First-principles data

Within r2SCAN, W-segregated Ru(0001)/wz-AlN(0001̄) coincidence interface, N-terminated (solute coverage 1 atom per 0.76 nm², 4:3 coincidence cell, 30° rotation, AlN strained 0.5% and 0.5%) (remark: not checked against measurements; an idealized interface, with no sites tried inside the AlN) is found to have a surface segregation energy, substitutional solute in bulk Ru to the Ru fracture surface, negative if bound of -0.35 eV.
Cu at the coincidence interface between Ru(0001) and β-Si₃N₄(0001) (solute coverage 1 atom per 1.58 nm², 25:3 coincidence cell, 30° rotation, Si₃N₄ strained 2.6% and 2.6%) was studied in r2SCAN (remark: not checked against measurements; an idealized interface, with no sites tried inside the Si3N4; may not be fully relaxed; includes a transfer of charge that parted faces wouldn't have), where its surface segregation energy, substitutional solute in bulk Ru to the Si₃N₄ fracture surface, negative if bound equals -0.18 eV.
Within r2SCAN, Ta at the Ru(0001)/TiN(001) coincidence interface (solute coverage 1 atom per 1.01 nm², 16:11 coincidence cell, 4.3° rotation, TiN strained 3.1% and -0.2%) (remark: not checked against measurements; an idealized interface, with no sites tried inside the TiN) is found to have a surface segregation energy, substitutional solute in bulk Ru to the TiN fracture surface, negative if bound of 4.59 eV.
Cu at the Σ13 (314̄0) symmetric tilt grain boundary about [0001] in hcp Ru (one impurity atom per 0.83 nm²) was studied in r2SCAN (remark: not checked against measurements; the host has moments that may be an artifact), where its ΔE_seg,FS from substitutional bulk Ru, minimum-energy site on either fracture surface, negative if bound equals -1.53 eV.
Mo at the coincidence interface of Ru(0001) with two sheets of graphene (one solute atom per 0.82 nm², matched at 13:16 surface cells, rotated by 13.9°, graphene strained by -1% and -1%) was studied in r2SCAN+rVV10 (remark: not checked against measurements; an idealized interface, with no sites tried inside the graphene), where its surface segregation energy, substitutional solute in bulk Ru to the Ru fracture surface, negative if bound equals -0.33 eV.
tungsten at the coincidence-site-lattice interface between ruthenium (0001) and titanium (0001) (one solute per 1.01 nm² of interface, lattice-matched at 16:13 surface cells with a 13.9° twist, mismatch strain of 2.2% and 2.2% taken up by Ti) was studied in r2SCAN (remark: not checked against measurements; an idealized interface, with no sites tried inside the Ti; the conductor would break within itself first), where its surface segregation energy, substitutional solute in bulk Ru to the Ru fracture surface, negative if bound equals -0.47 eV.